{"compound": "reaction in which Cl₂ in water oxidizes the gallium–phosphorus bond of the GaP model cluster Ga(OH)₂(H₂O)-PH₂", "system": "3 further explicit waters, etchant at 1 mol/L, multistep oxidation", "method": "PBE0-D3(BJ)/SMD//B3LYP-D4", "remark": "this method missed its lab check; rough, as its top isn't a saddle; the metal has fewer neighbors than in many solids, so may react far more easily than its film; the metal may hold too few waters; ωB97M-V's barriers on metals are below measured ones", "Gibbs energy barrier at 25 °C (largest rise from the reactants or any minimum reached first) [kJ/mol]": 4.7, "log10 of the Eyring rate per bond in s⁻¹ (25 °C, 1 mol/L of etchant)": 12.0}